compound & symmetry & system & theory & remark & result \\
\hline
orthorhombic WMo$_{2}$VC$_{4}$ & #25 & - & LAK & - & density of states within about 0.2 eV of the Fermi energy 0.423 states/eV per atom \\
La4SnSe2S & I4/mmm & - & DFT-LDA & - & calculated VBM–CBM gap 0.00 eV \\
Co2MnNiB2 & No. 42 & under +2.25% shear between [001] and [100] & r2SCAN meta-GGA & - & average distance from each atom to its closest neighbor 2.126 angstrom; shortest Ni–neighbor distance in the first coordination shell 2.151 angstrom; distance from nickel to the furthest atom in its first coordination sphere 2.730 angstrom \\
NaCu3Se2 & P-3m1 & - & DFT-LDA & doubtful: it relaxed to a cell whose proportions differ from the given one's by over 8% & hole effective mass (harmonic mean over directions) 0.513 m_e \\
hexagonal MgLu$_{2}$N & #194 & - & PET-OMat-S (machine-learned potential) & - & frequency of the lowest Γ-point optical mode (negative values denote imaginary frequencies) 20.84 cm^-1 \\
triclinic BaAlGaO$_{4}$ & #1 & - & vdW-DF3-opt2 & - & electron effective mass m* 0.40 m_e \\
monoclinic CaCdC$_{4}$N$_{4}$S$_{4}$ & #5 & - & SCAN & doubtful: it includes the strain energy of another functional's geometry & heat of formation -0.25 eV per atom \\
Heusler LiRh$_{2}$Si & - & - & rev-vdW-DF2 & without LO-TO splitting & highest-frequency Γ mode without LO–TO splitting 495 cm^-1 \\
orthorhombic Ba$_{2}$Sr$_{3}$Pd & #71 & (001) in-plane biaxial strain of -0.8% & HSE06 hybrid DFT & - & calculated VBM–CBM gap 0.00 eV \\
tetragonal NiCo$_{2}$Pt & #123 & - & HSE06 hybrid DFT & - & elastic stiffness coefficient c$_{13}$ 122.3 GPa; elastic stiffness coefficient c$_{33}$ 258.7 GPa; elastic stiffness coefficient c$_{44}$ 107.1 GPa; largest on-site spin moment 2.284 Bohr magnetons; ν$_{H}$ 0.282; longitudinal wave velocity of the polycrystalline aggregate 4.692 km/s \\
MgTl2O2 & R-3m & - & HSE06+D3(BJ) & - & heat of formation -1.40 eV per atom \\
tetragonal In$_{2}$Ga$_{2}$AlSb$_{5}$ & #119 & - & rev-vdW-DF2 & - & V/N 32.7 A^3/atom \\
monoclinic Ag$_{2}$AlGaSe$_{2}$Te$_{2}$ & #5 & - & DFT (PBEsol) & - & frequency of the lowest Γ-point optical mode (negative values denote imaginary frequencies) 23.76 cm^-1 \\
tetragonal TiPd & #129 & - & PET-OMat-S (machine-learned potential) & - & heat of formation -0.53 eV per atom \\
rhombohedral MgHgO$_{2}$ & #166 & under 8 GPa & HSEsol & - & calculated VBM–CBM gap 2.84 eV \\
monoclinic RbKBi$_{2}$F$_{8}$ & #12 & - & r²SCAN+D3(BJ) & doubtful & hole effective mass (harmonic mean over directions) 3.556 m_e \\